Computed values

1. Mg4RhPd [I422]: DFT (r2SCAN) bulk modulus 66 GPa
2. SrZnOS [R3m, rhombohedral]: rev-vdW-DF2 formation energy -1.9 eV/atom